{"formula": "LuNbOs2", "sg": "Fm-3m", "case": "no spin", "xc": "r2SCAN", "volume per atom [Å3/atom]": 16.9}